Au$_2$Ag$_7$ [P-62m, No. 189], substitutional zinc impurity at the silver site (11-fold site), substitution level 1/21 / r2SCAN+SOC (remark: doubtful: it includes the strain energy of another functional's geometry) / substitution energy -0.20 eV
(001) Au$_6$Ag$_5$Cu surface [Immm, No. 71], 18.2 Å thick layer / HSE12s / N(E) within ~0.2 eV of E$_F$ 0.257 states/eV per atom
Al$_2$AsN [Cm, No. 8] / BLYP (remark: doubtful) / harmonic mean of the directional hole effective masses 0.673 mₑ
HfSn$_2$PtSe$_8$ [Cm, No. 8], freestanding sheet, 1 layer thick / HSE06+D3 / cleavage energy 0.22 J/m2
GaAl$_4$As$_3$Sb$_2$ [I-4m2, No. 119], neutral antimony antisite on the aluminum site (site 2 of 2), 30-atom supercell / DFT (PBEsol) / calculated widest DOS gap near the Fermi level E$_F$ 0.254 eV / calculated ε(lowest unoccupied) − ε(highest occupied) 0.017 eV
SrPdAgGe2 [I-4m2], Sb substituting for Ge, 1 in 10 / HSE06 hybrid DFT / N(E) within ~0.4 eV of E$_F$ 0.344 states/eV per atom
Pt$_2$Al [Pnma, No. 62] / DFT (PBEsol) / Debye temperature derived from elastic moduli 283.2 K
Sc$_3$NbPd$_{12}$ [P4/mmm, No. 123], neutral palladium antisite on the scandium site (site 1 of 2), 32-atom host supercell, chemical potentials taken from the elemental phases / r2SCAN meta-GGA / formation enthalpy 3.62 eV
(001) Ba$_5$Sb$_4$ surface [Cmce, No. 64], 13.5 Å thick layer / PET-OMat-S+D3(BJ) (machine-learned potential) / surface energy 0.51 J/m2
Cu3AgGe4P4S4 [R3m] / PET-MAD-S 1.6 (machine-learned potential) / G$_{VRH}$ 32.28 GPa / E$_{VRH}$ 84.59 GPa / elastic stiffness coefficient c$_{11}$ 115.7 GPa / elastic stiffness coefficient c$_{12}$ 49.02 GPa / elastic stiffness coefficient c$_{13}$ 49.02 GPa / elastic stiffness coefficient c$_{33}$ 147.5 GPa
In$_3$AlP$_3$As [Cm, No. 8] / r2SCAN meta-GGA / lattice parameter along the a axis 8.273 Å / b 8.258 Å / c lattice constant 7.142 Å
MnSb$_4$Se$_7$ [C2/m, No. 12], neutral oxygen interstitial defect, 36-atom host supercell, chemical potentials taken from the elemental phases / DFT (PBEsol) (remark: not the ground state; doubtful) / formation enthalpy -1.48 eV